DFT results

formula, space group, case, theory, remark, result
Ca₂PtRhSi₂ (calcium platinum rhodium silicide), "P2₁/m, monoclinic", -, r2SCAN, -, density of states N(E) averaged over approximately E_F ± 0.4 eV 0.514 states/eV per atom
intermetallic Sc₃RhCo₂, "I4/mmm, tetragonal", P = 4.5 GPa, PBEsol, -, density of states N(E) averaged over approximately E_F ± 0.4 eV 0.476 states/eV per atom; maximum atom-resolved spin moment 0.000 Bohr magnetons
CaCuAuSn2, P-1, -, SOGGA, -, density of states N(E) averaged over approximately E_F ± 0.4 eV 0.391 states/eV per atom
Pd₂CoNiSb₈ (palladium cobalt nickel antimonide), "P1̄, triclinic", +1.5% biaxial strain parallel to (001), BEEF-vdW, -, density of states N(E) averaged over approximately E_F ± 0.4 eV 0.485 states/eV per atom
NbMoSe4, P-3m1, "-3% uniaxial strain along [11-20], other dimensions held", r2SCAN+D3(BJ), -, density of states N(E) averaged over approximately E_F ± 0.4 eV 0.385 states/eV per atom; strain energy 11.14 meV atom⁻¹; axial stress under uniaxial loading (tensile positive) -5.526 GPa
intermetallic MnNi₂In₃, "P4/mmm, tetragonal", P = 3 GPa, PBEsol, -, density of states N(E) averaged over approximately E_F ± 0.4 eV 0.536 states/eV per atom; maximum atom-resolved spin moment 3.106 Bohr magnetons
PdTa₂O₆ (palladium tantalum oxide), "P4₂/mnm, tetragonal", using the NiTa₂O₆ cell parameters, LDA, "doubtful: a missing or small moment may come from starting with too little spin, or none", density of states N(E) averaged over approximately E_F ± 0.4 eV 0.450 states/eV per atom
SSeSi, "P4/mbm, tetragonal", -, PBEsol, -, density of states N(E) averaged over approximately E_F ± 0.4 eV 0.248 states/eV per atom
Nb₅Si₃ (niobium silicide), "I4/mcm, tetragonal", P = 12 GPa, HSE06, -, density of states N(E) averaged over approximately E_F ± 0.4 eV 0.311 states/eV per atom
intermetallic W₂Ir₃Ru₃, "P3̄m1, trigonal", using the Nb₂Ir₃Ru₃ cell parameters, r2SCAN, -, density of states N(E) averaged over approximately E_F ± 0.4 eV 0.541 states/eV per atom; Hill shear modulus 194.6 GPa; modulus of elasticity (Hill average) 482.9 GPa; C11 586.2 GPa; C12 174.5 GPa; C13 160.9 GPa
Pt₂NiPdSe₈ (platinum nickel palladium selenide), "P1̄, triclinic", using the Pt₂NiPdS₈ cell parameters, r2SCAN+rVV10, -, density of states N(E) averaged over approximately E_F ± 0.4 eV 0.365 states/eV per atom
intermetallic Mn₄Co₈ZnIn₃, "Pm3̄m, cubic", +1% biaxial strain parallel to (110), HSE06, -, density of states N(E) averaged over approximately E_F ± 0.4 eV 0.434 states/eV per atom; electron spin polarization in an energy window around E_F -50.56 %; maximum atom-resolved spin moment 3.948 Bohr magnetons
STaTe, "F4̄3m, cubic", -, LAK, -, density of states N(E) averaged over approximately E_F ± 0.4 eV 0.716 states/eV per atom
CsUAuTe₃ (cesium uranium gold telluride), "Cmcm, orthorhombic", -, v2-sregTM, -, density of states N(E) averaged over approximately E_F ± 0.4 eV 0.435 states/eV per atom; electron spin polarization in an energy window around E_F 95.20 %; maximum atom-resolved spin moment 2.179 Bohr magnetons
intermetallic Pt₄NiGa, "Cmmm, orthorhombic", spin-unpolarized, PBEsol, -, density of states N(E) averaged over approximately E_F ± 0.4 eV 0.897 states/eV per atom; E − E(FM start) 6.71 meV per Ni atom
As₂CuLaNaNi, "P6̄m2, hexagonal", +1.6% biaxial strain parallel to (0001), LDA, -, density of states N(E) averaged over approximately E_F ± 0.4 eV 0.582 states/eV per atom